Simulation summary

When Ba24AuIn16P31 in P1 (carriers: holes) is calculated with HSE06 without spin-orbit coupling, averaged at 300 K, over all directions, the ⟨mh*⟩ (HSE06 w/o SOC) is 2.39 m0. When InAl2As3 in Cmc21 (carriers: holes) is calculated with HSE06 without spin-orbit coupling, averaged at 300 K, over all directions, the ⟨mh*⟩ (HSE06 w/o SOC) is 0.71 m0.